Ge3 Ni2 O8 (space group C2/m), calculated at 300 K | r²SCAN+U | upper cut-off frequency enclosing 50% of the integrated spectral thermal conductivity κ(ω) 74 cm^-1 | upper cut-off frequency enclosing 90% of the integrated spectral thermal conductivity κ(ω) 180 cm^-1
Mo1 O7 Te2 (space group P21/c), calculated at 600 K | DFT-r2SCAN | upper cut-off frequency enclosing 50% of the integrated spectral thermal conductivity κ(ω) 35 cm^-1 | upper cut-off frequency enclosing 90% of the integrated spectral thermal conductivity κ(ω) 357 cm^-1
Cu1 Mg5 O6 (space group C2/m), calculated at 300 K | DFT-r2SCAN | upper cut-off frequency enclosing 50% of the integrated spectral thermal conductivity κ(ω) 95 cm^-1 | upper cut-off frequency enclosing 90% of the integrated spectral thermal conductivity κ(ω) 327 cm^-1
N2 O1 Zr2 (space group I4/mmm), calculated at 600 K | DFT-r2SCAN | upper cut-off frequency enclosing 50% of the integrated spectral thermal conductivity κ(ω) 66 cm^-1 | upper cut-off frequency enclosing 90% of the integrated spectral thermal conductivity κ(ω) 404 cm^-1
Ba3 O9 Te2 (space group P63/mmc), calculated at 600 K | DFT-r2SCAN | upper cut-off frequency enclosing 50% of the integrated spectral thermal conductivity κ(ω) 52 cm^-1 | upper cut-off frequency enclosing 90% of the integrated spectral thermal conductivity κ(ω) 347 cm^-1
Cr3 O8 P2 (space group P21/c), calculated at 600 K | r²SCAN+U | upper cut-off frequency enclosing 50% of the integrated spectral thermal conductivity κ(ω) 72 cm^-1 | upper cut-off frequency enclosing 90% of the integrated spectral thermal conductivity κ(ω) 209 cm^-1
Al2Te5 (space group C2/m), at 300 K | r²SCAN+rVV10 | upper cut-off frequency enclosing 50% of the integrated spectral thermal conductivity κ(ω) 38 cm^-1 | upper cut-off frequency enclosing 90% of the integrated spectral thermal conductivity κ(ω) 105 cm^-1
Co1 Ge1 Mn2 (space group Imm2), calculated at 300 K | DFT-r2SCAN | upper cut-off frequency enclosing 50% of the integrated spectral thermal conductivity κ(ω) 99 cm^-1 | upper cut-off frequency enclosing 90% of the integrated spectral thermal conductivity κ(ω) 199 cm^-1
O13 Rb2 Ti6 (space group C2/m), calculated at 600 K | DFT-r2SCAN | upper cut-off frequency enclosing 50% of the integrated spectral thermal conductivity κ(ω) 78 cm^-1 | upper cut-off frequency enclosing 90% of the integrated spectral thermal conductivity κ(ω) 341 cm^-1
Se4 Sr5 Te1 (space group I4/m), calculated at 600 K | r²SCAN+rVV10 | upper cut-off frequency enclosing 50% of the integrated spectral thermal conductivity κ(ω) 56 cm^-1 | upper cut-off frequency enclosing 90% of the integrated spectral thermal conductivity κ(ω) 102 cm^-1
Al2 As4 Ba2 Sr1 (space group C2/m), calculated at 600 K | r²SCAN+rVV10 | upper cut-off frequency enclosing 50% of the integrated spectral thermal conductivity κ(ω) 44 cm^-1 | upper cut-off frequency enclosing 90% of the integrated spectral thermal conductivity κ(ω) 120 cm^-1
Ca3 O6 Rh1 Sc1 (space group R-3c), calculated at 300 K | DFT-r2SCAN | upper cut-off frequency enclosing 50% of the integrated spectral thermal conductivity κ(ω) 101 cm^-1 | upper cut-off frequency enclosing 90% of the integrated spectral thermal conductivity κ(ω) 294 cm^-1
La1 O1 S1 (space group Cmce), calculated at 300 K | DFT-r2SCAN | upper cut-off frequency enclosing 50% of the integrated spectral thermal conductivity κ(ω) 58 cm^-1 | upper cut-off frequency enclosing 90% of the integrated spectral thermal conductivity κ(ω) 269 cm^-1
B2 Cu1 O6 Sr2 (space group C2/m), calculated at 300 K | DFT-r2SCAN | upper cut-off frequency enclosing 50% of the integrated spectral thermal conductivity κ(ω) 70 cm^-1 | upper cut-off frequency enclosing 90% of the integrated spectral thermal conductivity κ(ω) 212 cm^-1
Ba2 O10 Ru3 (space group C2/m), calculated at 300 K | DFT-r2SCAN | upper cut-off frequency enclosing 50% of the integrated spectral thermal conductivity κ(ω) 53 cm^-1 | upper cut-off frequency enclosing 90% of the integrated spectral thermal conductivity κ(ω) 255 cm^-1
Bi2 Mg2 Zn1 (space group Ibam), calculated at 300 K | r²SCAN+rVV10 | upper cut-off frequency enclosing 50% of the integrated spectral thermal conductivity κ(ω) 24 cm^-1 | upper cut-off frequency enclosing 90% of the integrated spectral thermal conductivity κ(ω) 54 cm^-1
Co2 Mn1 S4 (space group Fd-3m), calculated at 300 K | DFT-r2SCAN | upper cut-off frequency enclosing 50% of the integrated spectral thermal conductivity κ(ω) 77 cm^-1 | upper cut-off frequency enclosing 90% of the integrated spectral thermal conductivity κ(ω) 195 cm^-1
Bi2 In1 O6 Y1 (space group P21/c), calculated at 300 K | DFT-r2SCAN | upper cut-off frequency enclosing 50% of the integrated spectral thermal conductivity κ(ω) 47 cm^-1 | upper cut-off frequency enclosing 90% of the integrated spectral thermal conductivity κ(ω) 179 cm^-1
La2OS2 (space group Pnma), at 300 K | DFT-r2SCAN | upper cut-off frequency enclosing 50% of the integrated spectral thermal conductivity κ(ω) 42 cm^-1 | upper cut-off frequency enclosing 90% of the integrated spectral thermal conductivity κ(ω) 114 cm^-1
Ni1 O6 Se1 Zn2 (space group C2/c), calculated at 600 K | r²SCAN+U | upper cut-off frequency enclosing 50% of the integrated spectral thermal conductivity κ(ω) 57 cm^-1 | upper cut-off frequency enclosing 90% of the integrated spectral thermal conductivity κ(ω) 125 cm^-1
Ca5 Sb2 Te2 (space group Cmce), calculated at 600 K | r²SCAN+rVV10 | upper cut-off frequency enclosing 50% of the integrated spectral thermal conductivity κ(ω) 35 cm^-1 | upper cut-off frequency enclosing 90% of the integrated spectral thermal conductivity κ(ω) 111 cm^-1
F6 Si1 Sn1 (space group C2/c), calculated at 300 K | DFT-r2SCAN | upper cut-off frequency enclosing 50% of the integrated spectral thermal conductivity κ(ω) 48 cm^-1 | upper cut-off frequency enclosing 90% of the integrated spectral thermal conductivity κ(ω) 488 cm^-1
2H-WTe2, calculated at 300 K | r²SCAN+rVV10 | upper cut-off frequency enclosing 50% of the integrated spectral thermal conductivity κ(ω) 49 cm^-1 | upper cut-off frequency enclosing 90% of the integrated spectral thermal conductivity κ(ω) 85 cm^-1
TeO2 (space group P-1), at 300 K | r²SCAN+rVV10 | upper cut-off frequency enclosing 50% of the integrated spectral thermal conductivity κ(ω) 36 cm^-1 | upper cut-off frequency enclosing 90% of the integrated spectral thermal conductivity κ(ω) 151 cm^-1